r²SCAN predicts that Nb₃AlB₈ in P6/mmm, #191 has a nearest neighbours (B–B) of 1.76 Å, a nearest neighbours (Al–B) of 2.39 Å and a nearest neighbours (Nb–B) of 2.41 Å.
r²SCAN gives BaTcO4 in I41/a a nearest neighbours (Tc–O) of 1.77 Å and a nearest neighbours (Ba–O) of 2.75 Å.
r2SCAN+rVV10 predicts that C7H2N4O4 in P21/c has a nearest neighbours (C–H) of 1.08 Å, a nearest neighbours (C–N) of 1.16 Å, a nearest neighbours (O–N) of 1.21 Å and a nearest neighbours (C–C) of 1.37 Å.
r²SCAN predicts that LaYAl₄ in F4̄3m, #216 has a nearest neighbours (Al–Al) of 2.83 Å, a nearest neighbours (La–Al) of 3.32 Å and a nearest neighbours (Y–Al) of 3.32 Å.
r²SCAN gives LaAuO₂ in R3̄m, #166 a nearest neighbours (Au–O) of 2.00 Å and a nearest neighbours (La–O) of 2.44 Å.
r2SCAN+rVV10 predicts that tetragonal adamantane (C₁₀H₁₆) has a nearest neighbours (C–H) of 1.10 Å.
r2SCAN+rVV10 predicts that RbNa₂LaCl₆ in R3, #146 has a nearest neighbours (Na–Cl) of 2.72 Å, a nearest neighbours (La–Cl) of 2.80 Å and a nearest neighbours (Rb–Cl) of 3.17 Å.
r2SCAN+rVV10 predicts that TlAg₂InTe₄ in I4̄, #82 has a nearest neighbours (Ag–Te) of 2.77 Å, a nearest neighbours (In–Te) of 2.81 Å and a nearest neighbours (Tl–Te) of 2.88 Å.
r²SCAN predicts that Pd4Cu3Si in I4/mmm has a nearest neighbours (Pd–Cu) of 2.55 Å and a nearest neighbours (Pd–Si) of 2.55 Å.
r²SCAN predicts that CoNiRhPt in I4̄m2, #119 has a nearest neighbours (Co–Pt) of 2.60 Å, a nearest neighbours (Co–Rh) of 2.60 Å and a nearest neighbours (Ni–Rh) of 2.60 Å.
r²SCAN gives Ti₆MnGa₂ in P6̄2m, #189 a nearest neighbours (Ti–Mn) of 2.47 Å and a nearest neighbours (Ti–Ga) of 2.75 Å.
r2SCAN+U gives Sr₂Pb₂HoCu₃O₈ in P2₁/c, #14 a nearest neighbours (Cu–O) of 1.88 Å, a nearest neighbours (Pb–O) of 2.16 Å, a nearest neighbours (Ho–O) of 2.37 Å and a nearest neighbours (Sr–O) of 2.65 Å.
r²SCAN predicts that LaRuIn5 in P4/mmm has a nearest neighbours (Ru–In) of 2.77 Å and a nearest neighbours (La–In) of 3.32 Å.
r²SCAN gives BaZn₁₃ in Fm3̄c, #226 a nearest neighbours (Zn–Zn) of 2.57 Å and a nearest neighbours (Ba–Zn) of 3.55 Å.
r²SCAN gives YAu4Zn3 in R-3m a nearest neighbours (Au–Zn) of 2.63 Å and a nearest neighbours (Y–Au) of 3.02 Å.
r²SCAN gives Hf₅SnSb₂ in I4/mcm, #140 a nearest neighbours (Hf–Hf) of 2.83 Å, a nearest neighbours (Sn–Sn) of 2.83 Å and a nearest neighbours (Hf–Sb) of 2.92 Å.
r²SCAN predicts that Dy₃Ir₃Ga₈ in Immm, #71 has a nearest neighbours (Ga–Ga) of 2.53 Å, a nearest neighbours (Ir–Ga) of 2.54 Å, a nearest neighbours (Dy–Ir) of 2.94 Å and a nearest neighbours (Dy–Ga) of 3.01 Å.
r2SCAN+rVV10 gives Rb₂PaSnSe₄ in P2/m, #10 a nearest neighbours (Pa–Se) of 2.83 Å, a nearest neighbours (Sn–Se) of 3.01 Å and a nearest neighbours (Rb–Se) of 3.37 Å.
r²SCAN predicts that Ti₉InAl₂ in P4/mmm, #123 has a nearest neighbours (Ti–Al) of 2.84 Å, a nearest neighbours (Ti–Ti) of 2.85 Å and a nearest neighbours (Ti–In) of 2.90 Å.
r²SCAN gives KIrGe in P4/nmm, #129 a nearest neighbours (Ir–Ge) of 2.46 Å and a nearest neighbours (K–Ge) of 3.31 Å.
r²SCAN predicts that U₂PH₂S in P3̄m1, #164 has a nearest neighbours (U–H) of 2.22 Å, a nearest neighbours (H–S) of 2.88 Å and a nearest neighbours (U–P) of 2.88 Å.
r²SCAN gives LaNiSb2 in I4/mmm a nearest neighbours (Ni–Sb) of 2.54 Å, a nearest neighbours (Sb–Sb) of 3.13 Å and a nearest neighbours (La–Ni) of 3.30 Å.
r2SCAN+rVV10 predicts that AuGe2Te2 in C2/c has a nearest neighbours (Au–Ge) of 2.59 Å and a nearest neighbours (Ge–Te) of 2.70 Å.
r²SCAN gives LiYbSe₂ in P6₃/mmc, #194 a nearest neighbours (Yb–Se) of 2.82 Å and a nearest neighbours (Li–Se) of 2.90 Å.
r²SCAN predicts that FeNi₂ZnC in P4/mmm, #123 has a nearest neighbours (Ni–C) of 1.88 Å, a nearest neighbours (Fe–C) of 1.89 Å and a nearest neighbours (Fe–Zn) of 2.65 Å.
r²SCAN predicts that LaNiAl in C2/m, #12 has a nearest neighbours (Ni–Al) of 2.47 Å and a nearest neighbours (La–Ni) of 2.65 Å.
r2SCAN+U predicts that Li₄Ni₃Fe(PO₄)₄ in Pm, #6 has a nearest neighbours (P–O) of 1.52 Å, a nearest neighbours (Ni–O) of 2.03 Å, a nearest neighbours (Fe–O) of 2.05 Å and a nearest neighbours (Li–O) of 2.07 Å.
r2SCAN+rVV10 gives Fr₂EuInI₆ in Fm3̄m, #225 a nearest neighbours (In–I) of 3.09 Å, a nearest neighbours (Eu–I) of 3.12 Å and a nearest neighbours (Fr–I) of 4.39 Å.
r2SCAN+U predicts that KPuV₂O₈ in C2/m, #12 has a nearest neighbours (V–O) of 1.61 Å, a nearest neighbours (Pu–O) of 2.12 Å and a nearest neighbours (K–O) of 2.83 Å.
r2SCAN+rVV10 predicts that Ca₄Au₂Bi₅ in P2/m, #10 has a nearest neighbours (Au–Au) of 2.78 Å, a nearest neighbours (Au–Bi) of 2.96 Å, a nearest neighbours (Ca–Au) of 3.05 Å and a nearest neighbours (Bi–Bi) of 3.32 Å.
r²SCAN gives BaSrSn₂ in Amm2, #38 a nearest neighbours (Sn–Sn) of 2.97 Å, a nearest neighbours (Ba–Sn) of 3.55 Å and a nearest neighbours (Sr–Sn) of 3.55 Å.
r2SCAN+rVV10 predicts that RbYbInSe₃ in Cmcm, #63 has a nearest neighbours (In–Se) of 2.55 Å, a nearest neighbours (Yb–Se) of 2.96 Å and a nearest neighbours (Rb–Se) of 3.47 Å.